NiPdSi₄ (space group No. 166)
functional: PET-OMat-S (machine-learned potential)
remark: doubtful: it relaxed to a cell whose proportions differ from the given one's by over 8%
V/N: 14.8 Å³/atom

ordered Hf₀.₅Ti₀.₅MoN₂ (space group No. 10)
functional: HSE06
computed band-gap energy: 0.00 eV